When a copper–magnesium defect pair (Cu_i–Mg_Hf) in baddeleyite-type HfO2 (charge +2, spin 1/2, about C1 symmetry) is calculated with PBEsol on HSE06 geometries, the total spin-up minus spin-down population of the Cu atoms is 0.01 electrons, the total spin-up minus spin-down population of the Hf atoms is -0.03 electrons, the total spin-up minus spin-down population of the Mg atoms is 0.00 electrons and the total spin-up minus spin-down population of the O atoms is 1.02 electrons.